{"formula": "Cs2 Mg2 P1 Sb1", "sg": "P4mm", "xc": "TASK", "electron effective mass [m₀]": 0.40}
{"formula": "O2 S1 Sb1 Y1", "sg": "P3m1", "xc": "r2SCAN+rVV10", "electron effective mass [m₀]": 0.54}
{"formula": "Cd1 Mg2 Se1 Te3 Zn1", "sg": "Pmm2", "xc": "GGA-PBEsol", "electron effective mass [m₀]": 0.13}
{"formula": "Cd5 Se4 Te2 Zn1", "sg": "Cm", "xc": "r²SCAN", "electron effective mass [m₀]": 0.10}